Within DD-RSH-CAM, Li on Be's site in LiBeN (P21/c) is found to have a trap level E$_{t}$ − E$_{v}$ (0/+) of 0.96 eV, a trap depth E$_{c}$ − E$_{t}$ (0/+) of 4.00 eV, a trap level E$_{t}$ − E$_{v}$ (-/0) of 1.59 eV and a trap depth E$_{c}$ − E$_{t}$ (-/0) of 3.37 eV.

Within r2SCAN+rVV10, a (010) slab of Bi$_{2}$Ir (P2$_{1}$/c, monoclinic) (outermost layer Bi, subsurface Ir) is found to have an E$_{vac}$ − E$_{F}$ of 4.40 eV.

A (101) slab of B19 PtNb (outermost layer Nb, subsurface Pt) was studied in r²SCAN, where its surface formation energy equals 2.78 J/m2.

N vacancy in C6H4CsNO3 (P21/c) was studied in r2SCAN+rVV10 with HSE06 band edges, where its unpaired-spin count for q = +1 equals 0.00, its unpaired-spin count for q = 0 equals 1 and its unpaired-spin count for q = -1 equals 0.00.

Within r2SCAN+rVV10 with HSE06 band edges, Se vacancy in CsErZnSe3 (Cmcm) (site 8f at 0 0.38 0.56) (remark: further charges may be stable; 4f levels left out) is found to have a trap level E$_{t}$ − E$_{v}$ (+/2+) of 1.08 eV, a trap depth E$_{c}$ − E$_{t}$ (+/2+) of 1.97 eV, a trap level E$_{t}$ − E$_{v}$ (0/+) of 1.19 eV and a trap depth E$_{c}$ − E$_{t}$ (0/+) of 1.86 eV.

Within r2SCAN+rVV10, WO2Br2 (Cc) is found to have an E$_{exfol}$ of 14.1 meV/Å², an exfoliation energy of 41 meV atom⁻¹ and a monolayer E$_{vac}$ − E$_{VBM}$ of 7.16 eV.

Cl on O's site in Zn2As2O7 (C2/c) (site 8f at 0.05 0.35 0.44, in the growth that favours it most) was studied in r2SCAN with HSE06 band edges, where its energy of formation for net charge +1 with the electron chemical potential at the VBM equals -0.95 eV, its energy of formation for net charge 0 with the electron chemical potential at the VBM equals 1.98 eV and its energy of formation for net charge -1 with the electron chemical potential at the VBM equals 4.52 eV.

A vacant O site (Va$_{\mathrm{O}}$) in V$_{2}$Ca$_{2}$O$_{7}$ (C2/m, monoclinic) (on the 2c site with fractional coordinates (0, 0, 0.5)) was studied in r2SCAN with HSE06 band edges (remark: further charges may be stable), where its ZPL for capture of a valence-band hole (initial charge state +1) equals 3.41 eV, its lattice reorganization energy λ (h⁺ capture, initial q = +1) equals 0.97 eV, its average phonon energy for hole capture in charge state +1 equals 83 meV, its lower limit of the Huang-Rhys parameter for hole capture at q = +1 equals 11.7, its classical energy barrier for hole capture by multiphonon emission at charge +1 equals 1.53 eV and its emission maximum assuming radiative hole capture by a center of charge +1 equals 2.44 eV.

A (11-1) slab of Ge$_{5}$Te$_{4}$Se (C2/m, monoclinic) (outermost layer a half layer of Se, subsurface Ge, from the bulk band edges) was studied in HSE, where its conduction band minimum below the vacuum level equals 3.98 eV.

Within r²SCAN, a neutral vacant Co site (Va$_{\mathrm{Co}}$) in CoNb$_{4}$Si (P4/mcc, tetragonal) (at the Co-rich extreme) is found to have a formation energy before relaxation of 2.65 eV and a variation of the total magnetic moment of 0.0 μ_B.

Within r2SCAN+rVV10 with HSE06 band edges, a vacant S site (Va$_{\mathrm{S}}$) in LaKSiS$_{4}$ (P2$_{1}$/m, monoclinic) (Wyckoff 4f, x = 0.5, y = 0.0, z = 0.23) (remark: further charges may be stable; The perfect crystal gains by a distortion that a defect or a carrier set off in another calculation, so it is probably unstable at 0 K, and these numbers are for the undistorted form) is found to have a trap level E$_{t}$ − E$_{v}$ (0/2+) of 1.66 eV and a trap depth E$_{c}$ − E$_{t}$ (0/2+) of 1.88 eV.

Within r²SCAN, a (21-30) slab of OsNa$_{2}$O$_{4}$ (P-62m, hexagonal) (outermost layer O, subsurface Na (out of NaOs), O, O (out of NaO$_{2}$), NaOs and O and, on the other side, outermost layer O, subsurface NaO (out of NaO$_{2}$), O, Na, Os (out of NaOs) and O) is found to have a mean surface excess energy per unit area of 0.52 J/m2 and a half the trace of the mean surface stress tensor (tensile positive) of 0.3 N/m.

The As-C pair (As$_{\mathrm{Si}}$–C$_{\mathrm{Si}}$) in alpha-quartz SiO$_{2}$ was studied in HSE (remark: the host may rearrange around As_Si–C_Si(-1)), where its trap level E$_{t}$ − E$_{v}$ (-/+) equals 3.86 eV and its trap depth E$_{c}$ − E$_{t}$ (-/+) equals 3.93 eV.

Sn$_{\mathrm{i}}$ diffusion in wurtzite AlN (neutral charge state) was studied in RPA+ on r2SCAN's orbitals (remark: r2SCAN's barrier changed by +0.33 eV from the smaller supercell to the larger, so it may not be converged in the cell's size; this method missed its lab check), where its migration energy barrier E$_{m}$ within the (0 0 1) plane equals 1.42 eV.

Within r²SCAN, the F-N pair (F$_{\mathrm{O}}$–N$_{\mathrm{O}}$) in HfSiO$_{4}$ (I4$_{1}$/amd, tetragonal) is found to have an E$_{rel}$ (lowest found at r = 4.91 Å, q = 0, zero at the nearest pair) of 0.39 eV.

Within r²SCAN, a (110) slab of Ca$_{4}$SbAsO (I4mm, tetragonal) (outermost layer a half layer of Ca, subsurface Ca$_{2}$SbAsO) is found to have a shift of the outer Ca atoms toward the vacuum, relative to the slab midplane of -0.28 Å.

A (010) slab of Al$_{2}$Ni$_{4}$La$_{3}$ (C2/m, monoclinic) (outermost layer Al2Ni4La3, subsurface Al2Ni4La3) was studied in r²SCAN, where its mean of the two principal surface stresses (tension positive) equals 1.9 N/m.

Ta migration by the interstitial mechanism in ZnO (P63mc) (wurtzite, charge +5) was studied in HSE (remark: In r2SCAN a form with the displaced host atom further from the guest, or the host further rearranged, lies up to 0.8 eV below the lowest compact form), where its 2D migration barrier in the (0 0 1) plane equals 1.30 eV.

Within r²SCAN, a (10-10) slab of CaCu5-type Cu$_{5}$Sr (outermost layer Cu, subsurface 2 Cu and, on the other side, outermost layer SrCu, subsurface Cu) is found to have a mean surface excess energy per unit area of 1.08 J/m2 and a half the trace of the mean surface stress tensor (tensile positive) of 1.2 N/m.

The (100) surface of AuSb2F12 (P-1) (ending in F over 2 F) was studied in r2SCAN+rVV10, where its surface formation energy equals 0.18 J/m2.

Within HSE, the Mg-Y pair (Mg$_{\mathrm{Hf}}$–Y$_{\mathrm{Zr}}$) in ZrHfO$_{4}$ (Pc, monoclinic) (ordered alloy) (remark: the host may rearrange around Mg_Hf–Y_Zr(+1); the host may rearrange around Mg_Hf–Y_Zr(0)) is found to have a trap level E$_{t}$ − E$_{v}$ (0/+) of 0.63 eV and a trap depth E$_{c}$ − E$_{t}$ (0/+) of 4.96 eV.

A vacant W site (Va$_{\mathrm{W}}$) in WMgCa$_{2}$O$_{6}$ (P2$_{1}$/c, monoclinic) was studied in DD-RSH-CAM (remark: further charges may be stable), where its trap level E$_{t}$ − E$_{v}$ (4-/2-) equals 4.25 eV, its trap depth E$_{c}$ − E$_{t}$ (4-/2-) equals 1.90 eV, its trap level E$_{t}$ − E$_{v}$ (5-/4-) equals 4.61 eV, its trap depth E$_{c}$ − E$_{t}$ (5-/4-) equals 1.54 eV, its trap level E$_{t}$ − E$_{v}$ (6-/5-) equals 4.67 eV and its trap depth E$_{c}$ − E$_{t}$ (6-/5-) equals 1.49 eV.

Hg2ZnF8 (P-1) was studied in HSE, where its theoretical electronic band gap of a single layer equals 1.99 eV.

La on the Pb site (La$_{\mathrm{Pb}}$) in TiZrPb$_{2}$O$_{6}$ (R3m, rhombohedral) (Wyckoff site 3a, x = 0, y = 0, z = 0.5) was studied in DD-RSH-CAM (remark: further charges may be stable), where its trap level E$_{t}$ − E$_{v}$ (0/+) equals 3.12 eV and its trap depth E$_{c}$ − E$_{t}$ (0/+) equals 1.24 eV.